{"compound": "Mg3AlGaSe6", "space_group": "R3m", "method": "PET-OMAD-S+D3(BJ) (machine-learned potential)", "lowest ω_opt(Γ) (< 0 if imaginary) [cm⁻¹]": 15.84}
{"compound": "Cd2Au3Si", "space_group": "R-3m", "system": "on the lattice of Cd2Ni3Si", "method": "HSE06", "lowest ω_opt(Γ) (< 0 if imaginary) [cm⁻¹]": -77.40}
{"compound": "CaZn3Au4", "space_group": "P4/mmm", "method": "r2SCAN", "mean atomic volume [Å³/atom]": 17.5}
{"compound": "Au2In3", "space_group": "P-3m1", "method": "PBEsol", "product of resistivity and electron mean free path along the c direction [10⁻¹⁶ Ω m²]": 11.62}
{"compound": "B5N4P", "space_group": "Imm2", "method": "PET-OMat-S (machine-learned potential)", "Voigt–Reuss–Hill shear modulus [GPa]": 279.2, "VRH Young's modulus [GPa]": 635.1, "ν_VRH": 0.137, "calculated Vickers hardness (empirical relation) [GPa]": 42.17, "polycrystalline longitudinal sound velocity [km/s]": 14.04, "shear sound speed (polycrystalline) [km/s]": 9.103}
{"compound": "HfSi3C4", "space_group": "R3m", "method": "mBEEF", "theoretical min. direct gap [eV]": 1.788}
{"compound": "ScSi2 (scandium disilicide)", "space_group": "P2_1/m", "method": "PBEsol", "density of states within about 0.4 eV of the Fermi energy [states/eV per atom]": 0.394}
{"compound": "SnY3C", "space_group": "Pm-3m", "method": "r2SCAN", "mean atomic volume [Å³/atom]": 23.3}
{"compound": "KRbH2F4", "space_group": "I422", "system": "at 4 GPa", "method": "PBE0", "theoretical min. direct gap [eV]": 10.29}
{"compound": "Rh2Au3", "space_group": "I4/mmm", "method": "r2SCAN", "lowest ω_opt(Γ) (< 0 if imaginary) [cm⁻¹]": 56.10}
{"compound": "SrFe2O6", "space_group": "P-31m", "method": "r²SCAN+SOC", "remark": "not the ground state", "maximum local spin moment [μ_B]": 2.447, "highest atom-resolved orbital moment m_L in absolute value [μ_B]": 0.003}
{"compound": "Na2AsPS4", "space_group": "P1", "method": "PBEsol", "theoretical min. direct gap [eV]": 1.456}
{"compound": "BaMgYWO6", "space_group": "Cm", "method": "HSE06", "lowest ω_opt(Γ) (< 0 if imaginary) [cm⁻¹]": 124.3}
{"compound": "Mg6Tl2N", "space_group": "Fm-3m", "method": "WC", "formation energy from the elements [eV/atom]": -0.32}
{"compound": "ZnAlBiTe", "space_group": "Cm", "method": "PET-MAD-S 1.6+D3(BJ) (machine-learned potential)", "highest Γ-point phonon frequency of the simulation cell [cm⁻¹]": 304.7}
{"compound": "GaAl4P5", "space_group": "I-4m2", "method": "r2SCAN", "theoretical density [g cm⁻³]": 2.701, "nearest-neighbor distance averaged over all atoms [angstrom]": 2.367, "unit cell dimension a [angstrom]": 3.869, "c-axis lattice parameter [angstrom]": 27.31, "mean P-site bond distance (CN = 4) [angstrom]": 2.368}
{"compound": "ReMoSSe3", "space_group": "P3m1", "method": "HSE06+D3(BJ)", "mean atomic volume [Å³/atom]": 17.9}
{"compound": "Ni2Ge (dinickel germanide)", "space_group": "P6_3/mmc", "system": "+1% biaxial strain in the (0001) plane", "method": "PBEsol", "remark": "without LO-TO splitting", "highest phonon wavenumber at q = 0 (without LO–TO splitting) [cm⁻¹]": 283}
{"compound": "BaCa3Zn4Ge4", "space_group": "C2/m", "method": "LDA", "density of states within about 0.4 eV of the Fermi energy [states/eV per atom]": 0.272}
{"compound": "cubic BaMoO3", "system": "-1% uniaxial strain along [001]", "method": "HSE12s", "density of states within about 0.2 eV of the Fermi energy [states/eV per atom]": 0.327, "E(ε) − E(0) [meV/atom]": -0.209, "applied uniaxial stress (σ > 0 for tension) [GPa]": -0.595}
{"compound": "NiCuIn4", "space_group": "P4/mmm", "method": "r2SCAN", "lowest ω_opt(Γ) (< 0 if imaginary) [cm⁻¹]": 73.42}
{"compound": "NaCd2InSe2S2", "space_group": "Fmm2", "method": "HSE12", "theoretical band gap [eV]": 2.49}
{"compound": "CsRb3K2As2", "space_group": "P3m1", "system": "at 1 GPa", "method": "r2SCAN", "lowest ω_opt(Γ) (< 0 if imaginary) [cm⁻¹]": 39.22}
{"compound": "TiV5Sb2", "space_group": "P-4m2", "method": "optB86b-vdW", "density of states within about 0.2 eV of the Fermi energy [states/eV per atom]": 1.165}